SnKH₃ in Cm, monoclinic was studied in at 0 K, r2SCAN+rVV10, where its largest clamped electro-optic coefficient equals 12.66 pm/V, its clamped (n³r)_max equals 93.8 pm/V and its maximum clamped n³r/ε (ε along the applied field) equals 13.64 pm/V.
AlKAsH in P3m1, trigonal was studied in at 0 K, r2SCAN, where its largest clamped electro-optic coefficient equals 1.60 pm/V, its largest product of refractive index cubed and clamped Pockels coefficient equals 22.6 pm/V and its clamped (n³r/ε)_max with ε along the field equals 2.52 pm/V.